Simulation summary

At the transition-state theory on HSE06-D3(BJ)//r²SCAN+rVV10 level, the reaction Ge-O-H* + TiCl4 → Ge-O-TiCl3* + HCl (next cycle's ligand exchange; following O-H* + GeCl4 → O-GeCl3* + HCl and then O-GeCl3* + H2O → O-GeCl2(OH)* + HCl and then O-GeCl2(OH)* + H2O → O-GeCl(OH)2* + HCl and then O-GeCl(OH)2* + H2O → O-Ge(OH)3* + HCl; the grafted Ge is bonded to one O of the surface) on α-cristobalite SiO2(101) with a single-silanol density of 4.9 nm⁻² (1.63 nm² cell) (remark: r2SCAN+rVV10 missed its lab check on barriers) shows a log10 of the reaction rate per free site (s⁻¹) from the gas phase at 1 Torr and 100 °C of 3.3, a log10 of the reaction rate per free site (s⁻¹) from the gas phase at 1 Torr and 200 °C of 3.0, a log10 of the reaction rate per free site (s⁻¹) from the gas phase at 1 Torr and 300 °C of 2.8, a log10 of the reaction rate per free site (s⁻¹) from the gas phase at 1 Torr and 400 °C of 2.6, a log10 of the rate constant (s⁻¹) for reaction from the adsorbed state at 100 °C of 4.4 and a log10 of the rate constant (s⁻¹) for reaction from the adsorbed state at 200 °C of 6.3.